SCAN run on Sr-Ca-In-Bi compound Sr₇CaIn₂Bi₂ (space group Fmm2) (remark: doubtful: it includes the strain energy of another functional's geometry) finished: energy of mixing from Ca4InBi and Sr4InBi in the P4mm structure = -12.01 meV/atom
PET-OMat-S (machine-learned potential) run on Sr2Ca2InBi (space group Pmm2) finished: energy of mixing from Ca4InBi and Sr4InBi in the P4mm structure = 1.791 meV/atom